First-principles data

| crystal | space group | case | functional | result | measured |
|---|---|---|---|---|---|
| A15 Cr3Ge | - | fixed Cr3Si cell | MACE-MPA-0 (machine-learned potential) | lowest optical phonon at the zone centre (negative if imaginary) 168.6 cm⁻¹ | - |
| CsCl-type FeCo | - | under biaxial strain of -3.6% in the (001) plane | MEAM (force field) | lowest optical phonon at the zone centre (negative if imaginary) 279.8 cm⁻¹ | - |
| AlCuAg | P3m1 | at a pressure of 6 GPa | r2SCAN meta-GGA | lowest optical phonon at the zone centre (negative if imaginary) 86.28 cm⁻¹ | - |
| Al5Cu | P-3m1 | -4.5% [0001] uniaxial strain, lateral dimensions fixed | EAM (force field) | lowest optical phonon at the zone centre (negative if imaginary) 29.68 cm⁻¹ | - |
| SiSn | Pmma | under uniaxial strain of -1% in the [010] direction | GFN1-xTB (tight binding) | lowest optical phonon at the zone centre (negative if imaginary) 18.38 cm⁻¹ | - |
| germanium monoselenide | - | 2D slab, -3% in-plane biaxial strain | PET-OMat-S (machine-learned potential) | lowest optical phonon at the zone centre (negative if imaginary) 70.65 cm⁻¹ | - |
| L12 Al3Li | - | under uniaxial strain of +1.5% in the [111] direction | DFT (PBEsol) | lowest optical phonon at the zone centre (negative if imaginary) 208.9 cm⁻¹ | - |
| BST 50/50 | Cm | (001) plane strained biaxially by +4.5%, remaining dimensions unchanged | DFT (PBEsol) | lowest optical phonon at the zone centre (negative if imaginary) 64.51 cm⁻¹; mean electronic relative permittivity 5.412; long-wavelength refractive index (mean over directions) 2.326 | Ba0.5Sr0.5TiO3 (alloy, Pm-3m): electronic permittivity 5.43 (298 K, square of refractive index, film deposited at 25% OMR, refractive index squared), refractive index 2.37 (film, at 600 nm, 298 K) |